Calculated properties

When barite-type calcium sulfate is calculated with the RPA on two polymorphs, the random-phase approximation (RPA) correction to the energy with respect to the initial structure is 0.0 meV per atom and the energy above the starting polymorph (RPA) is 0.0 meV per atom.